Simulation summary

ReSSe, sheet by r2SCAN (remark: doubtful) → work function Φ 4.27 eV
cubic KRbAu2 (space group No. 225), -2.4% biaxial strain in the (001) plane by PBE (remark: without LO-TO splitting) → ω_max(Γ) 100 1/cm
MnI2, sheet by PBEsol → net spin moment 0.00 μ_B/atom
monoclinic NaLiTi2O4 (space group No. 12) by PBEsol → electronic density of states near the Fermi level (within about 0.2 eV) 0.440 states/eV per atom
rhombohedral Hf5CN4 (space group No. 166), -2% uniaxial strain along [0001] by PBEsol → V/N 11.4 Å^3/atom
monoclinic Al4N3P (space group No. 6) by PET-MAD-S 1.6 (machine-learned potential) → compression modulus 159 GPa
wurtzite tin monocarbide, +1.5% biaxial strain in the (0001) plane by GLLB-SC → CBM effective mass 0.07 m_0
InGa2AlSe6 (space group Cm) by PBEsol+D3(BJ) (remark: doubtful: it includes the strain energy of another functional's geometry) → formation enthalpy -0.46 eV atom⁻¹
cadmium monoxide, free-standing 2D crystal, +1.2% biaxial strain in its plane by PBE → mean NN distance 2.266 Å, separation of the outermost nuclei along the surface normal 0.006 Å, shortest bond length from Cd to its first coordination sphere 2.266 Å, maximum distance from Cd to its first-shell neighbors 2.266 Å
InGa3Al2N6 (space group Cm), +2% uniaxial strain along [010], other dimensions held by PBEsol → mean NN distance 1.942 Å, shortest bond length from Al to its first coordination sphere 1.906 Å, maximum distance from Al to its first-shell neighbors 1.962 Å
Cr3Fe3Sn2 (space group P-6m2) by vdW-DF-cx → net spin moment 0.87 μ_B/atom
tetragonal RbKCl2 (space group No. 123), -2.4% uniaxial strain along [001], other dimensions held by PBE0 → calculated energy gap 6.88 eV
trigonal PtAuNi2Si2 (space group No. 156) by LDA → electronic density of states near the Fermi level (within about 0.2 eV) 0.362 states/eV per atom
monoclinic Na2TaO3 (space group No. 12) by PET-OMat-S (machine-learned potential) → compression modulus 89 GPa
trigonal GaAl2BN4 (space group No. 156), at 9 GPa by MACE-MPA-0 (machine-learned potential) → V/N 9.3 Å^3/atom
trigonal PbRuPAs (space group No. 156) by r2SCAN → length of lattice vector a 3.653 Å, lattice parameter c 8.419 Å, density 7.070 g/cm³, mean NN distance 2.419 Å